First-principles data

* CrCl3, atomically thin sheet, on the lattice of CrBr3: DFT (r2SCAN) largest spin moment on one atom 3.010 μB
* ordered AlP0.75As0.25 in I-42m, #121, -0.5% biaxial strain in the (001) plane: rSCAN volume 20.9 Å³/atom